DFT results

Ni3CuBe4 intermetallic (No. 229); r²SCAN; bulk modulus: 186 GPa
aluminum selenide Al3Se4 (No. 166); r2SCAN+rVV10; bulk modulus: 45 GPa
sodium yttrium zinc telluride NaYZn2Te4 (No. 164); r2SCAN+rVV10; bulk modulus: 39 GPa
titanium vanadium chloride TiV2Cl6 (No. 162); r2SCAN+U+rVV10; bulk modulus: 24 GPa
magnesium hafnium nitride Mg4HfN4 (No. 10); r²SCAN; bulk modulus: 135 GPa
Pt2SbTe2 (P63/mmc); r2SCAN+D4; bulk modulus: 63 GPa
Y2BiTe4 (Imma); r2SCAN+rVV10; bulk modulus: 41 GPa
calcium phosphide CaP4 (No. 14); r²SCAN; bulk modulus: 53 GPa